Calculated properties

1. Pt2FeAl (space group P4/mmm), (111) surface: r2SCAN r²SCAN adsorption energy of O -0.30 eV, r²SCAN adsorption energy of C 3.27 eV, r2SCAN adsorption energy of C relative to that of O 3.56 eV
2. HfCd(001) (space group P4mm, no. 99): r2SCAN r²SCAN adsorption energy of O 0.16 eV
3. CoPt(0001) (space group P6<sub>3</sub>/mmc, no. 194), slab: large: r2SCAN r²SCAN adsorption energy of O 1.39 eV
4. Sc<sub>2</sub>HgB<sub>3</sub>(11-20) (space group P-3m1, no. 164): r2SCAN r²SCAN adsorption energy of O -2.93 eV